Simulation summary

C4 Cs3 N4 Rb1 (No. 42) | N12 | E_f -0.26 eV atom⁻¹
Si2 Ta3 Ti1 (No. 42) | BEEF-vdW | E_f -0.60 eV atom⁻¹